SCAN+rVV10 predicts that the (010) face of NiAu2CuSn2 (space group No. 71) (8.3 Å thick layer) has a calculated band gap of 0.00 eV.

HSEsol gives the (100) face of Cs2SnCl4Br2 (space group No. 139) (15.0 Å thick layer) a calculated band gap of 3.51 eV.

hybrid DFT (HSE06) gives Mg2Zn6Se3STe4 (space group Fmm2) a calculated band gap of 2.13 eV.

hybrid DFT (HSE06) predicts that Pb4Cd2TeSSe4 (space group No. 5) has a calculated band gap of 0.78 eV.

vdW-DF2 predicts that Ti2GeN (space group No. 166) has a calculated band gap of 0.00 eV.

HISS+SOC predicts that the (10-10) surface of CaLa2ZrO6 (space group R-3) (5.2 Å film) has a calculated band gap of 4.64 eV.

GW (G0W0 from r2SCAN) predicts that LaBiO2IBr (space group No. 44) has a calculated band gap of 3.23 eV.

hybrid DFT (HSE06) predicts that the (110) face of BaSrAgBi (space group No. 216) (5.7 Å thick layer) has a calculated band gap of 0.35 eV.

hybrid DFT (HSE06) predicts that CaTaNbRu3 (space group No. 139) has a calculated band gap of 0.00 eV.

hybrid DFT (HSE06) gives the (110) face of WFe5Al4 (space group No. 123) (8.1 Å thick layer) a calculated band gap of 0.00 eV.

hybrid DFT (HSE06) predicts that Sn6Se5 (space group No. 12) has a calculated band gap of 0.00 eV.

rVV10 predicts that Pb2CdO2I2 (space group No. 12) has a calculated band gap of 2.02 eV.